Calculated properties

crystal, space group, functional, unscreened plasma energy of free electrons [eV], least unscreened plasma energy over polarisations [eV], lowest plasmon [eV], sunlight absorbed by an opaque piece [%], daylight through a 10 nm film [%], width of hyperbolic range [eV]
LaCuAl4Ge2, R-3m, DFT-r2SCAN, 3.32, 2.06, 14.89, 50, 19, 0.20